- the transition state of the gas-phase protolysis NbH3Cp2 + HCOOH → NbH2(HCOO)Cp2 + H2, singlet path: ωB97X-D3(BJ) Nb···H separation in the bond undergoing cleavage 2.46 angstrom, Mayer bond order of the breaking Nb–H bond 0.19, H···O separation in the bond undergoing cleavage 1.91 angstrom, Mayer bond order of the breaking H–O bond 0.00, Nb-O distance (forming bond) 2.70 angstrom, Mayer bond order of the forming Nb-O bond 0.26